Calculated properties

r2SCAN run on Hf2ZrTiO8 (C2/m), +0.5% isotropic strain within the (001) plane finished: hole mass (harmonic mean over directions) = 2.100 m_e, energy relative to the unstrained cell = 0.547 meV/atom, mean in-plane stress, positive in tension = 1.628 GPa
HSE06 run on C19Cr2Fe3O19Sb2 (P-1), -3% uniaxial deformation along [010], cell otherwise fixed finished: theoretical band gap = 2.80 eV
rev-vdW-DF2 run on Li2MoTe4 (I-42m) finished: volume = 32.0 Å³/atom
HSE06 run on Sr2FeO3H (Immm) finished: energy of formation = -2.01 eV/atom
HSE06 run on Nb3P4 (Immm) (remark: without LO-TO splitting) finished: top optical phonon = 705 cm-1
HSE06 run on BaAl2Ga2O7 (P63/m), at p = 1.5 GPa finished: mean electron mass = 0.38 m_e
AM05 run on YPd5Se (P4/mmm), uniaxial strain ∥ [001]: +3% finished: reflectance at 589 nm = 54.54 %, refractive index at 589 nm = 3.328, extinction coefficient at 589 nm = 3.249, refractive index at 193 nm = 1.444, extinction coefficient at 193 nm = 1.726
r2SCAN run on PuIn2 (P6/mmm) (remark: not the ground state; doubtful: it relaxed to a cell whose proportions differ from the given one's by over 8%) finished: energy of formation = -0.45 eV/atom